Computed values

the gas-phase abstraction Nb(CH3)3Cl2 + NH2 → Nb(CH2)(CH3)2Cl2 + NH3 was studied in ωB97X-D3(BJ), where its length of the newly formed N–H bond in the second product equals 1.01 Å, its Mayer bond order (MBO) of the newly formed N–H bond in the second product equals 1.00 and its Hirshfeld charge on N in the second product equals -0.33 e.

Within ωB97X-D3(BJ), the pre-reaction complex of the gas-phase oxidative addition IrH(PF$_{3}$)$_{3}$ + NH$_{3}$ → IrH$_{2}$(NH$_{2}$)(PF$_{3}$)$_{3}$ (calculated as a singlet) is found to have a N–H separation for the bond that undergoes scission in the reaction of 1.02 Å, a Mayer bond index of the N-H bond that the reaction cleaves of 0.96, a r_Ir–N (bond formed during the reaction) of 2.22 Å, a bond order (Mayer) of the Ir–N bond formed on going from reactants to products of 0.37, a r_Ir–H (bond formed during the reaction) of 2.76 Å and a bond order (Mayer) of the Ir–H bond formed on going from reactants to products of 0.00.